formula & symmetry & system & theory & remark & energy of formation [eV/atom] & experiment \\
\hline
Ba2Cu2CoO2SeS & Cmmm & - & DFT-r2SCAN & doubtful: the cell isn't fully relaxed & -1.5 & - \\
ZrTa5Nb4 & P4/mmm & - & PET-MAD-S 1.6 (machine-learned potential) & - & 0.0 & - \\
monoclinic Zr$_3$TiB$_2$ & Cm, No. 8 & - & mBEEF & - & -0.4 & - \\
monoclinic PdNb$_2$Se$_5$S & Cm, No. 8 & - & PET-MAD-S 1.6 (machine-learned potential) & doubtful: it includes the strain energy of another functional's geometry & -0.8 & - \\
tetragonal Mg$_4$Pd$_5$Au & P4/mmm, No. 123 & - & r2SCAN+SOC & doubtful: it includes the strain energy of another functional's geometry & -0.6 & - \\
orthorhombic ZrFeP & Pnma, No. 62 & - & mBEEF & - & -1.0 & - \\
Sc4CS3 & Cmmm & - & DFT-HSE06 & - & -1.8 & - \\
monoclinic AgAu$_3$Sn & C2/c, No. 15 & - & DFT-r2SCAN & doubtful: it includes the strain energy of another functional's geometry & 0.0 & - \\
hexagonal TiIr$_3$ & P6$_3$/mmc, No. 194 & - & r2SCAN+SOC & - & -0.7 & - \\
Li3Ce2C4O12F & P63/mmc & - & DFT-PBEsol & - & -2.2 & - \\
HfSn4S2Se8 & P3m1 & - & DFT-PBEsol & doubtful: it includes the strain energy of another functional's geometry & -0.5 & - \\
tetragonal Co$_3$Pt$_4$Ni & I4/mmm, No. 139 & - & DFT-PBEsol & - & -0.1 & - \\
monoclinic Pd$_5$Te & C2/m, No. 12 & - & r2SCAN+SOC & doubtful: it includes the strain energy of another functional's geometry & -0.2 & - \\
monoclinic Mg$_2$Hf$_3$TiO$_{10}$ & Cm, No. 8 & - & DFT-PBEsol & - & -3.3 & - \\
tetragonal Sr$_4$Zn$_4$BiAs$_3$F$_4$ & I4mm, No. 107 & - & r2SCAN+D3(BJ) & doubtful: it includes the strain energy of another functional's geometry & -2.1 & - \\
monoclinic Pd$_5$Al$_6$ & C2/m, No. 12 & - & DFT-HSE06 & doubtful: it includes the strain energy of another functional's geometry & -1.0 & - \\
tetragonal MgIn$_8$ & I4/mmm, No. 139 & - & DFT-PBEsol & - & 0.0 & - \\
tetragonal SrRuFeGe2 & I-4m2, no. 119 & - & rMS-RPBEl & doubtful: it includes the strain energy of another functional's geometry & -0.4 & - \\
Hf2Ti2Se5Te3 & Pm & sheet, 1 layer & optPBE-vdW & doubtful: it includes the strain energy of another functional's geometry & -1.0 & - \\
monoclinic Ag$_2$Te$_2$Se & C2/m, No. 12 & - & vdW-DF2 & doubtful: it includes the strain energy of another functional's geometry & 0.2 & - \\
monoclinic Mg$_2$Ge$_2$Se$_3$Te$_3$ & Cm, No. 8 & - & MACE-MPA-0 (machine-learned potential) & - & -0.4 & - \\
tetragonal Mg$_6$AuZn & I4/mmm, No. 139 & - & DFT-r2SCAN & - & -0.2 & - \\
InAlTe3 & Cmc21 & - & r2SCAN+D3(BJ)-ATM & - & -0.5 & - \\
orthorhombic Sc$_8$BiSb$_3$S$_4$ & Fmm2, No. 42 & - & PET-OMAD-S (machine-learned potential) & - & -1.4 & - \\
W2CoPt & I4/mmm & - & MACE-MPA-0 (machine-learned potential) & - & -0.1 & - \\
rhombohedral Pt$_2$PdSi$_4$ & R$\bar{3}$m, No. 166 & - & GAM & doubtful: it includes the strain energy of another functional's geometry & -0.3 & - \\
trigonal SrLa$_2$ & P$\bar{3}$m1, No. 164 & - & r2SCAN+SOC & doubtful: it includes the strain energy of another functional's geometry & 0.1 & - \\
orthorhombic Pb$_4$Se$_3$Te & Imm2, No. 44 & - & DFT (LDA) & doubtful: it includes the strain energy of another functional's geometry & -0.4 & - \\
cubic ZrIrPdAl & F$\bar{4}$3m, No. 216 & - & DFT-PBEsol & - & -0.8 & - \\
WZ indium(III) arsenide & - & - & rev-vdW-DF2 & doubtful: it includes the strain energy of another functional's geometry & -0.2 & InAs (F-43m): formation enthalpy -58.6 kJ/mol (298 K) \\
tetragonal Li$_4$Al$_3$GaSe$_8$ & I$\bar{4}$m2, No. 119 & - & MS-B86bl & doubtful: it includes the strain energy of another functional's geometry & -1.0 & - \\
Ca2CdAsSb & Cmc21 & - & WC & doubtful: it includes the strain energy of another functional's geometry & -0.9 & - \\